1. Cs2S5 (#19): r2SCAN and r2SCAN+rVV10 highest infrared-active longitudinal optical mode frequency 512 cm^-1
2. Co2ZnSe4 (#227): DFT (r2SCAN) highest infrared-active longitudinal optical mode frequency 304 cm^-1
3. Sr2BaAs2 (#164): r2SCAN and r2SCAN+rVV10 highest infrared-active longitudinal optical mode frequency 198 cm^-1
4. BaSrPdF6 (Aea2): DFT (r2SCAN) highest infrared-active longitudinal optical mode frequency 566 cm^-1